Calculated properties

## reaction RuCp2* + O* → Ru(cyclo[CCHCHCHCH])(Cp)* + OH* on Ru(0001)
rev-vdW-DF2 results
remark: this method missed its lab check
activation energy relative to the separately adsorbed reactants: 0.83 eV

## step from cyclo[CCH2CH2CHCHCH2CH2CH]* and O* (initial state) to cyclo[CCH2CH2CHCHCHCH2CH]* and OH* (final state) on the Rh(211) facet
optB88-vdW//rev-vdW-DF2 results
remark: the same calculation in rev-vdW-DF2 missed its lab check; a lower path, on which other bonds change too, may exist
activation energy relative to the separately adsorbed reactants: 1.54 eV

## reaction Ir(Cp)* + O* → Ir* + cyclo[CH(O)CHCHCHCH]* on Ir(111)
optB88-vdW//rev-vdW-DF2 results
remark: the same calculation in rev-vdW-DF2 missed its lab check; the saddle is only one stage's, and another may be higher; a much lower path may exist; DFT didn't follow the whole path
activation energy relative to the separately adsorbed reactants: 2.50 eV

## the reaction Ti(C2H5)CpCl2* + H* → TiCpCl2* + C2H6* on Al-terminated Al3Ti(110)
optB88-vdW//rev-vdW-DF2 results
remark: the same calculation in rev-vdW-DF2 missed its lab check; a bond is so stretched that an adsorbate may be little more than its pieces; the barrier may be far too high, as the path may not begin at the reactant's lowest pose; the path may not begin at the reactant's pose
activation energy relative to the separately adsorbed reactants: 0.87 eV

## step in which adsorbed HCOOH and adsorbed I react to give adsorbed HCOO and adsorbed HI on Mo(110)
optB88-vdW//rev-vdW-DF2 results
remark: the same calculation in rev-vdW-DF2 missed its lab check
activation energy relative to the separately adsorbed reactants: 1.33 eV

## surface reaction TiBr4* + AlH2* → AlH2Br* + TiBr3* on the Al-terminated γ-TiAl(110) surface
r2SCAN+rVV10//rev-vdW-DF2 results
remark: the same calculation in rev-vdW-DF2 missed its lab check; the slab's lower magnetic state isn't used
activation energy relative to the separately adsorbed reactants: 0.27 eV

## the reaction Ir(EtCp)* + H* → Ir* + EtCpH* on Si-terminated IrSi(011) (axes b < a < c), EtCpH: 1-ethylcyclopentadiene
RPBE//rev-vdW-DF2 results
remark: the saddle is only one stage's, and another may be higher; a much lower path may exist; DFT didn't follow the whole path
activation energy relative to the separately adsorbed reactants: 2.92 eV

## reaction dmap* + NH3* → Hdmap* + NH2* on Ni(111), Hdmap: 1-dimethylamino-2-propanol, dmap: 1-dimethylamino-2-propoxide
rev-vdW-DF2 results
remark: this method missed its lab check
activation energy relative to the separately adsorbed reactants: 1.20 eV

## the reaction Ti(N(CH3)2)4* + H* → Ti(N(CH3)2)3* + HN(CH3)2* on Si-terminated C49-TiSi2(021) (axes a < c < b)
RPBE//rev-vdW-DF2 results
remark: the saddle is only one stage's, and another may be higher; DFT didn't follow the whole path
activation energy relative to the separately adsorbed reactants: 0.49 eV

## reaction of adsorbed Al(CH3CH(CH2)CH3)3 with adsorbed IrCl(CO)3 to give adsorbed Al(CH3CH(CH2)CH3)3Cl and Ir(CO)3 on the Al/Ir-terminated (110) surface of IrAl
RPBE//rev-vdW-DF2 results
remark: only an estimate, as no saddle converged
activation energy relative to the separately adsorbed reactants: 0.52 eV

## reaction Co(CH3CH(CH2)CH3)(tmeda)Cl* + H* → Co(tmeda)Cl* + CH3CH(CH3)CH3* on Al/Co-terminated CoAl(110), tmeda: tetramethylethylenediamine
rev-vdW-DF2 results
remark: this method missed its lab check; a bond is so stretched that an adsorbate may be little more than its pieces; the barrier may be far too high, as the path may not begin at the reactant's lowest pose; the path may not begin at the reactant's pose; further bonds break past the saddle
activation energy relative to the separately adsorbed reactants: 1.06 eV

## the reaction MoCl* + H* → Mo* + HCl* on Mo/N-terminated β-Mo2N(001)
rev-vdW-DF2 results
remark: this method missed its lab check
activation energy relative to the separately adsorbed reactants: 2.88 eV

## Langmuir–Hinshelwood step acac(ad) + O(ad) → CH3C(O)CHC(CH2)O(ad) + OH(ad) on Co(0001), acac: acetylacetonate
RPBE//rev-vdW-DF2 results
remark: the barrier may be too low, as DFT didn't follow the whole path
activation energy relative to the separately adsorbed reactants: 1.11 eV

## Si2H6_ads + Br_ads → SiH3SiH2_ads + HBr_ads on the Si termination of hexagonal MoSi2(10-11)
optB88-vdW//rev-vdW-DF2 results
remark: the same calculation in rev-vdW-DF2 missed its lab check; the surface itself rearranges
activation energy relative to the separately adsorbed reactants: 1.73 eV

## elementary step HCl* + O* → OH* + Cl* on NiSi2(111) with Si termination
RPBE//rev-vdW-DF2 results
remark: the path may rise further; only an estimate, as no saddle converged
activation energy relative to the separately adsorbed reactants: 0.19 eV

## surface reaction Ti(NH2)I2(ads) + H(ads) → Ti(NH2)I(ads) + HI(ads) on N/Ti-terminated TiN(100)
RPBE//rev-vdW-DF2 results
remark: only an estimate, as no saddle converged
activation energy relative to the separately adsorbed reactants: 1.81 eV

## AlH(CH3)2Cl* + RhCl2* -> AlH(CH3)Cl* + Rh(CH3)Cl2* on Al/Rh-terminated RhAl (110)
RPBE//rev-vdW-DF2 results
remark: a bond is so stretched that an adsorbate may be little more than its pieces; the barrier may be far too high, as the path may not begin at the reactant's lowest pose
activation energy relative to the separately adsorbed reactants: 1.29 eV

## conversion of surface-bound Sc(C5H5)2Cl and AlI3 into surface-bound Sc(C5H5)2 and AlClI3 on the Al3Sc(111) slab with mixed Al/Sc termination
r2SCAN+rVV10//rev-vdW-DF2 results
remark: the same calculation in rev-vdW-DF2 missed its lab check; further bonds break past the saddle
activation energy relative to the separately adsorbed reactants: 0.86 eV

## reaction H2* + F* → HF* + H* on Si-terminated MnP-type RhSi(011) (axes b < a < c)
rev-vdW-DF2 results
remark: this method missed its lab check; a lower path, on which other bonds change too, may exist
activation energy relative to the separately adsorbed reactants: 1.52 eV

## the reaction CH2CH* + O* → C2H2* + OH* on Cu(111)
RPBE//rev-vdW-DF2 results
activation energy relative to the separately adsorbed reactants: 0.91 eV

## surface step NH3* + Cl* ⟶ NH2* + HCl* on RuAl(100) terminated by Al
rev-vdW-DF2 results
remark: this method missed its lab check; a lower minimum lies just before the saddle
activation energy relative to the separately adsorbed reactants: 1.65 eV

## surface step TaF5* + H* ⟶ TaF4* + HF* on TaSi2(10-12) terminated by Si
optB88-vdW//rev-vdW-DF2 results
remark: the same calculation in rev-vdW-DF2 missed its lab check; the barrier may be too low, as DFT didn't follow the whole path
activation energy relative to the separately adsorbed reactants: 1.66 eV